DFT results

LAK on r2SCAN geometries predicts that an In atom (bonded to 5 O; to 4 O without the defect; 3.40 Å from the defect) at an O vacancy (charge +2; the missing O was bonded to 1 In, 1 Ga and 1 Zn; nearest metals Zn at 2.2 Å, Ga at 3.0 Å, Zn at 3.4 Å, In at 3.4 Å and Zn at 3.4 Å) in low-density a-InGaZnO$_4$ model with ρ = 5.24 g·cm⁻³ (remark: such values missed their lab check, which had only other elements; a learned potential made the glass; the structure isn't a minimum in HSE06; includes a lasting rearrangement of the glass) has a quadrupole coupling constant C_Q of ¹¹⁵In of 239 MHz. LAK on r2SCAN geometries predicts that an In atom (bonded to 5 O; 2.77 Å from the defect) at interstitial H (charge +1; as a hydroxyl; nearest metals Zn at 2.5 Å, Zn at 2.6 Å, In at 2.8 Å, Zn at 2.9 Å and Zn at 3.0 Å) in amorphous mixed oxide of indium, gallium and zinc in the atomic proportions 2:1:2 (remark: such values missed their lab check, which had only other elements; a learned potential made the glass) has a quadrupole coupling constant C_Q of ¹¹⁵In of -220 MHz.